| crystal | symmetry | method | remark | result |
|---|---|---|---|---|
| FeNiSe | P-3m1 | r²SCAN+D3(BJ) | - | total magnetic moment per atom 1.2 μ_B/atom |
| Fe3GaN | Cmcm | HSE | doubtful | ΔH_f 0.0 eV per atom |